Calculations on an α-Pt2Si(101) contact to orthorhombic GeS(100) with r2SCAN+rVV10 with HSE06 band edges (remark: this method failed a lab check: a barrier's change between two metals on one substrate) yield an n-type Schottky barrier of 0.97 eV and a p-type Schottky barrier of 0.72 eV. With r²SCAN, we obtain for Te in place of N at the interface of Pt(311) on GaN(10-10) (2.02×10¹⁴ per cm²) (remark: a lone dopant may differ; an idealized interface; this method failed its lab check on Si and Ge) an n-type Schottky barrier Φ_Bn of 1.16 eV and a p-type SBH of 1.20 eV. With r2SCAN with HSE06 band edges, we obtain for Ti2Ga/Si(111) (remark: this method failed its lab check) an n-type Schottky barrier of 0.37 eV and a p-type Schottky barrier of 0.75 eV. Calculations on an orthorhombic Cr3C2(100) contact to hexagonal Si3N4(10-10) with r2SCAN+rVV10 with HSE06 band edges (remark: this method failed a lab check: a barrier's change between two metals on one substrate) yield an n-type Schottky barrier of 3.33 eV and a p-type Schottky barrier of 2.46 eV.